crystal & system & theory & closest-contact distance between adsorbate H and surface Si atoms not bonded to each other [angstrom] \\
\hline
Si3H8-adsorbed α-cristobalite SiO2 (101) surface, 4.9 single silanol groups/nm² & not dissociated, surface concentration 0.61E14 cm-2 & r2SCAN+rVV10 & 3.08 \\